Computed values

| Crystal | Case | Method | Remark | Result |
|---|---|---|---|---|
| m-hafnium(IV) oxide | niobium atom occupying a hafnium lattice site adjacent to a tin atom occupying a hafnium lattice site, charge 0, spin 1/2, about C1 symmetry, nucleus: Nb with 7 O at 1.98 to 2.27 Å, part of the defect and with the most spin | HSE | transition-metal guests' couplings missed their lab check; much of the isotropic part may be the PAW potential's error; the PAW potential put a test molecule's isotropic part far off; the orbital term is left out, and may be large | isotropic part of the ⁹³Nb hyperfine tensor -247 MHz |
| rutile tin(IV) oxide | niobium atom occupying a tin lattice site adjacent to a zinc atom occupying a tin lattice site, charge 0, spin 1/2, about Cs symmetry, nucleus: Nb with 6 O at 1.84 to 2.10 Å, part of the defect, 4.91 Å from the atom with the most spin | HSE | transition-metal guests' couplings missed their lab check | isotropic part of the ⁹³Nb hyperfine tensor -0.01 MHz; dipolar ⁹³Nb hyperfine coupling T (A∥ = A_iso + 2T) 0.15 MHz |